When the reaction O-H* + Hf(NEtMe)4 → O-Hf(NEtMe)3* + HNEtMe (Hf(NEtMe)4 = tetrakis(ethylmethylamido)hafnium) at a full inhibitor layer of bis(dimethylamino)dimethylsilane (bound by SiMe2(NMe2)2 + H* → SiC4H12N* + C2H7N; 2.1 per nm²), less one molecule per cell, on amorphous SiO2 film surface with an areal OH density of 4.1/nm² (1.45 nm² cell, gas at 10 Pa) is calculated with transition-state theory on r2SCAN+rVV10 (remark: not checked against measurements; one patch of a glass that a learned potential made; the reference layer relaxed to a lower form; the slab has a lower form; with estimated vibrations), the log10 of the net rate per site in s⁻¹ at 150 °C, ignoring competing reactions is 3.5, the log10 of the net rate per site in s⁻¹ at 250 °C, ignoring competing reactions is 2.3 and the log10 of the net rate per site in s⁻¹ at 350 °C, ignoring competing reactions is 1.4.